In2SbP [I-42d]
functional: HSE06
calculated lowest direct bandgap: 0.76 eV